Calculated properties

ωB97M-V//r2SCAN+rVV10 run on Si2Cl6 on amorphous SiO2 with 4.1 Si-CH3 groups/nm², non-dissociative adsorption, θ = 0.69 nm⁻² (remark: not checked against measurements; one small patch, and a learned potential made the glass) finished: adsorption energy, defined as E(adsorbate/surface) − E(surface) − E(free adsorbate) = -0.57 eV
r2SCAN+rVV10 run on OH-terminated a-InGaZnO4 with 5.2 HF/nm² adsorbed (rearranged structure), 1.16 nm² supercell (remark: a rebuilt layer, which a real surface needn't reach; one patch of a glass that a learned potential made) finished: avg. Bader partial charge prior to modification, surface Zn binding 2 added F = 1.34 e, mean Bader charge of surface Zn bonded to 2 added F, after modification = 1.40 e, initial mean bond distance to back-bonded O neighbors, intact bonds, for surface Zn that takes up 2 added F = 1.992 Å, average backbond length to O after the modification for surface Zn bound to 2 of the added F (intact backbonds only) = 2.009 Å